compound; symmetry; system; functional; remark; substitution energy [eV]
Ga₂In₂SSe₃; P3m1; As-for-S substitution, 1 in every 4 substituted; PBE+D3(BJ); doubtful; 1.3
Sr₃Ba₃P₄O₁₆; C2/m; N-for-O substitution (site 1 of 6), 1 in every 16 substituted; GGA-PBEsol; -; 5.2